transition-state theory on rev-vdW-DF2//r2SCAN+rVV10 run on hydroxylated ZrO₂(1̄11) in the monoclinic phase, with 4.5 bridging OH/nm², reaction [C4H8O]H* + Ru(EtCp)2 → [C4H8O]Ru(EtCp)* + EtCpH (Ru(EtCp)2 = bis(ethylcyclopentadienyl)ruthenium) at a full inhibitor layer of butanal (bound by butanal + H* → C4H9O*; 3.0 per nm²), cell footprint 1.33 nm², gas pressure set to 10 Pa (remark: not checked against measurements; from a constrained structure, not a true saddle; with estimated vibrations) finished: Arrhenius activation energy referenced to the adsorbed state at 250 °C = 1.92 eV, log k (base 10, k in s⁻¹) for the surface reaction from the adsorbed state at 250 °C = -6.0, log10 of the rate constant of the reverse reaction in s⁻¹ at 250 °C = 10.2, log10 of the reaction probability at 250 °C = -20.1
transition-state theory on HSE06-D3(BJ)//r2SCAN+rVV10 run on wurtzite CoO(0001) with 5.7 bridging OH per nm² (a model of native cobalt oxide), reaction Ru(EtCp)2 → C14H17Ru* + H* (by C-H scission; Ru(EtCp)2 = bis(ethylcyclopentadienyl)ruthenium) at a full inhibitor layer of aniline (bound by aniline + OH* → C6H6N* + H2O; 3.6 per nm²), cell footprint 1.40 nm², gas pressure set to 10 Pa (remark: not checked against measurements; an unconfirmed saddle; with estimated vibrations) finished: Arrhenius activation energy referenced to the adsorbed state at 250 °C = 1.72 eV, log k (base 10, k in s⁻¹) for the surface reaction from the adsorbed state at 250 °C = -3.4, log10 of the site-normalized forward reaction rate in s⁻¹ at 250 °C, treating the reaction as irreversible = -10.3
transition-state theory on r2SCAN+rVV10 run on amorphous Si₃N₄ with surface densities of 4.3 NH₂ and 4.3 NH per nm², reaction N-H* + Ru(EtCp)2 → N-Ru(EtCp)* + EtCpH (Ru(EtCp)2 = bis(ethylcyclopentadienyl)ruthenium) at a full inhibitor layer of butylamine (bound by BuNH2 → C4H11N*; 1.7 per nm²), cell footprint 1.16 nm², gas pressure set to 10 Pa (remark: not checked against measurements; an unconfirmed saddle; its edge-sharing tetrahedra may be unusually reactive; one patch of a glass that a learned potential made; the slab has a lower form; with estimated vibrations) finished: Arrhenius activation energy referenced to the adsorbed state at 250 °C = 2.50 eV, log10 of the prefactor of the reaction from the adsorbed state in s⁻¹ at 250 °C = 12.9, log k (base 10, k in s⁻¹) for the surface reaction from the adsorbed state at 250 °C = -11.2, log10 of the rate constant of the reverse reaction in s⁻¹ at 250 °C = 9.1, log10 of the reaction probability at 250 °C = -19.8
transition-state theory on optB88-vdW//r2SCAN+rVV10 run on TiN(111) ending in a complete oxygen layer at the would-be nitrogen sites, with every third O atom bonded to H, reaction O-H* + HfCl4 → O-HfCl3* + HCl at a full inhibitor layer of trimethoxy(propyl)silane (bound by Si(nPr)(OMe)3 + H* → SiC5H13O2* + CH4O; 1.8 per nm²), cell footprint 1.62 nm², gas pressure set to 10 Pa (remark: not checked against measurements; an unconfirmed saddle; with estimated vibrations) finished: Arrhenius activation energy referenced to the adsorbed state at 250 °C = 0.72 eV, log k (base 10, k in s⁻¹) for the surface reaction from the adsorbed state at 250 °C = 3.9, log10 of the reaction probability at 250 °C = -6.3
transition-state theory on optB88-vdW//r2SCAN+rVV10 run on amorphous MoO3 with 4.1 OH per nm² (a model of molybdenum's native oxide), reaction O-H* + Ru(EtCp)2 → O-Ru(EtCp)* + EtCpH (Ru(EtCp)2 = bis(ethylcyclopentadienyl)ruthenium), 1.46 nm² cell, gas at 10 Pa (remark: r2SCAN+rVV10 missed its lab check on sticking probabilities; an electron probably moves on adsorption; its electronic state is in doubt; one patch of a glass that a learned potential made; the adsorbed molecule is an ion) finished: Arrhenius activation energy referenced to the adsorbed state at 250 °C = 1.27 eV, log k (base 10, k in s⁻¹) for the surface reaction from the adsorbed state at 250 °C = -0.5
transition-state theory on HSE06-D3(BJ)//r2SCAN+rVV10 run on AlN(0001) with 75% of the surface Al atoms bearing NH₂ and 25% bearing NH₃, reaction N-H* + MoOCl4 → N-MoOCl3* + HCl, cell footprint 1.00 nm², gas pressure set to 10 Pa (remark: r2SCAN+rVV10 missed its lab check on sticking probabilities; an electron probably moves on adsorption; its electronic state is in doubt; other bonds change too; the adsorbed molecule is an ion; the polar slab has an unscreened field) finished: Arrhenius activation energy referenced to the adsorbed state at 250 °C = 0.57 eV, log k (base 10, k in s⁻¹) for the surface reaction from the adsorbed state at 250 °C = 6.1
transition-state theory on optB88-vdW//r2SCAN+rVV10 run on bare Ru(0001) surface, reaction C2H3O2* + NH3 → AcOH + NH2* at a full inhibitor layer of acetic acid (bound by AcOH → C2H3O2* + ½ H2; 7.6 per nm²), cell footprint 1.57 nm², gas pressure set to 10 Pa (remark: r2SCAN+rVV10 missed its lab check on layers' densities and losses; includes a rearrangement of the surface) finished: Arrhenius activation energy referenced to the adsorbed state at 250 °C = 1.24 eV, log k (base 10, k in s⁻¹) for the surface reaction from the adsorbed state at 250 °C = 1.9
transition-state theory on optB88-vdW//r2SCAN+rVV10 run on amorphous Al₂O₃ surface with an OH density of 7.2 nm⁻², reaction O-[C3H9Si]* + Mo(NtBu)2(NMe2)2 → O-Mo(NtBu)2(NMe2)* + [C3H9Si]NMe2 (Mo(NtBu)2(NMe2)2 = bis(tert-butylimido)bis(dimethylamido)molybdenum) at a full inhibitor layer of (dimethylamino)trimethylsilane (bound by SiMe3(NMe2) + H* → SiC3H9* + C2H7N; 2.7 per nm²), cell footprint 1.11 nm², gas pressure set to 10 Pa (remark: not checked against measurements; crowded by its periodic images; one patch of a glass that a learned potential made; the slab has a lower form; with estimated vibrations) finished: Arrhenius activation energy referenced to the adsorbed state at 250 °C = 2.33 eV, log k (base 10, k in s⁻¹) for the surface reaction from the adsorbed state at 250 °C = -12.3
transition-state theory on rev-vdW-DF2//r2SCAN+rVV10 run on amorphous SiO2 with 4.1 OH per nm², reaction O-H* + HfCl4 → O-HfCl3* + HCl at a full inhibitor layer of (dimethylamino)trimethylsilane (bound by SiMe3(NMe2) + H* → SiC3H9* + C2H7N; 2.8 per nm²), less one molecule per cell,, 1.45 nm² cell, gas at 10 Pa (remark: not checked against measurements; one patch of a glass that a learned potential made; the slab has a lower form; with estimated vibrations) finished: Arrhenius activation energy referenced to the adsorbed state at 250 °C = 0.59 eV, log k (base 10, k in s⁻¹) for the surface reaction from the adsorbed state at 250 °C = 7.5, log10 of the rate constant of the reverse reaction in s⁻¹ at 250 °C = 10.9, Arrhenius activation energy for desorption of the gaseous product at 250 °C = 0.31 eV, log10[k_des(product) (s⁻¹)] at 250 °C = 12.6, log10 of the reaction probability at 250 °C = -3.4
transition-state theory on optB88-vdW//r2SCAN+rVV10 run on bare W(110), reaction WCl5 → WCl4* + Cl* at a full inhibitor layer of (dimethylamino)trimethylsilane (bound by SiMe3(NMe2) → SiC5H14N* + ½ H2; 2.0 per nm²), less one molecule per cell,, 1.48 nm² cell, gas at 10 Pa (remark: not checked against measurements; from a constrained structure, not a true saddle; with estimated vibrations) finished: Arrhenius activation energy referenced to the adsorbed state at 400 °C = 0.24 eV, log k (base 10, k in s⁻¹) for the surface reaction from the adsorbed state at 400 °C = 11.4, log10 of the site-normalized forward reaction rate in s⁻¹ at 400 °C, treating the reaction as irreversible = 4.0
transition-state theory on rev-vdW-DF2//r2SCAN+rVV10 run on bare Cu(111), reaction Ru(EtCp)2 → C14H17Ru* + H* (by C-H scission; Ru(EtCp)2 = bis(ethylcyclopentadienyl)ruthenium) at a full inhibitor layer of methanesulfonic acid (bound by MeSO3H → CH3SO3* + ½ H2; 5.4 per nm²), less one molecule per cell,, 1.48 nm² cell, gas at 10 Pa (remark: not checked against measurements; the inhibitors move aside, over an unknown barrier; the reference layer relaxed to a lower form; with estimated vibrations) finished: Arrhenius activation energy referenced to the adsorbed state at 250 °C = 1.68 eV, log k (base 10, k in s⁻¹) for the surface reaction from the adsorbed state at 250 °C = -2.3, log10 of the rate constant of the reverse reaction in s⁻¹ at 250 °C = 8.5, log10 of the reaction probability at 250 °C = -14.7
transition-state theory on ωB97M-V//r2SCAN+rVV10 run on amorphous Ta₂O₅ surface with an OH density of 4.7 nm⁻², reaction [C4H9O3P]H* + Ru(EtCp)2 → [C4H9O3P]Ru(EtCp)* + EtCpH (Ru(EtCp)2 = bis(ethylcyclopentadienyl)ruthenium) at a full inhibitor layer of butylphosphonic acid (bound by BuPO3H2 + OH* → PC4H10O3* + H2O; 4.7 per nm²), less one molecule per cell,, cell footprint 1.27 nm², gas pressure set to 10 Pa (remark: not checked against measurements; from a constrained structure, not a true saddle; one patch of a glass that a learned potential made; the reference layer relaxed to a lower form; the slab has a lower form; with estimated vibrations) finished: Arrhenius activation energy referenced to the adsorbed state at 250 °C = 1.25 eV, log k (base 10, k in s⁻¹) for the surface reaction from the adsorbed state at 250 °C = 0.0, log10 of the rate constant of the reverse reaction in s⁻¹ at 250 °C = 12.7, log10 of the reaction probability at 250 °C = -17.3
transition-state theory on optB88-vdW//r2SCAN+rVV10 run on bare Mo(110) surface, reaction MoCl5 → MoCl4* + Cl* at a full inhibitor layer of 3-hexyne (bound by hexyne → C6H9* + ½ H2; 3.3 per nm²), less one molecule per cell,, cell footprint 1.54 nm², gas pressure set to 10 Pa (remark: not checked against measurements; an unconfirmed saddle; with estimated vibrations) finished: Arrhenius activation energy referenced to the adsorbed state at 400 °C = 0.40 eV, log k (base 10, k in s⁻¹) for the surface reaction from the adsorbed state at 400 °C = 10.2, log10 of the site-normalized forward reaction rate in s⁻¹ at 400 °C, treating the reaction as irreversible = 4.1
transition-state theory on ωB97M-V//r2SCAN+rVV10 run on amorphous HfO₂ surface with an OH density of 6.7 nm⁻², reaction [C2H5O]* + HfCl4 → Cl* + [C2H5O]HfCl3 at a full inhibitor layer of ethanol (bound by EtOH + OH* → C2H5O* + H2O; 5.9 per nm²), cell footprint 1.19 nm², gas pressure set to 10 Pa (remark: not checked against measurements; from a constrained structure, not a true saddle; one patch of a glass that a learned potential made; the top may be a constrained point on the way into the layer; with estimated vibrations) finished: Arrhenius activation energy referenced to the adsorbed state at 250 °C = 0.46 eV, log k (base 10, k in s⁻¹) for the surface reaction from the adsorbed state at 250 °C = 7.6, log10 of the reaction probability at 250 °C = -3.8
transition-state theory on optB88-vdW//r2SCAN+rVV10 run on disordered RuO2 layer on Ru(0001), with 3.8 OH per nm² (a model of ruthenium's native oxide), reaction HfCl4 → HfCl3* + Cl*, 1.57 nm² cell, gas at 10 Pa (remark: r2SCAN+rVV10 missed its lab check on sticking probabilities; from a constrained structure, not a true saddle; includes a change of the surface's moments; its electronic state is in doubt; one patch of a glass that a learned potential made; with estimated vibrations) finished: Arrhenius activation energy referenced to the adsorbed state at 250 °C = 0.07 eV, log k (base 10, k in s⁻¹) for the surface reaction from the adsorbed state at 250 °C = 11.1, log10 of the site-normalized forward reaction rate in s⁻¹ at 250 °C, treating the reaction as irreversible = 4.1
transition-state theory on r2SCAN+rVV10 run on bare Pt(111) surface, reaction Ru(dmbd)(CO)3 → C9H9O3Ru* + H* (by C-H scission; Ru(dmbd)(CO)3 = tricarbonyl(2,3-dimethylbutadiene)ruthenium), cell footprint 1.07 nm², gas pressure set to 10 Pa (remark: this method missed its lab check on sticking probabilities; its electronic state is in doubt; the adsorbed molecule has a nearly broken bond; with estimated vibrations) finished: Arrhenius activation energy referenced to the adsorbed state at 250 °C = 0.48 eV, log10 of the prefactor of the reaction from the adsorbed state in s⁻¹ at 250 °C = 12.9, log k (base 10, k in s⁻¹) for the surface reaction from the adsorbed state at 250 °C = 8.3